Q: What does HSE06 give for KZnAs in P63/mmc?
A: The largest principal value of the lattice thermal conductivity tensor at room temperature (HSE06, phonon BTE) is 4.42 W/m·K.